DFT results

Task: estimate the DFT (PBEsol) result for the band of the O-C stretch of CH3 bonded to O (the lower in wavenumber of 2 such; one mode per cell) at the reacting site after the step O-Hf(OMe)3* + H2O → O-Hf(OH)(OMe)2* + MeOH (earlier: Hf(OMe)4 monomer binds at O-H and loses OMe as MeOH) on α-cristobalite SiO2(101) slab bearing 4.9 single silanols (≡Si-OH) per square nanometer of surface (1.6 nm² cell) (remark: such values missed their lab check in r2SCAN+rVV10; the product may have lower forms).
Answer: harmonic frequency 1103 cm-1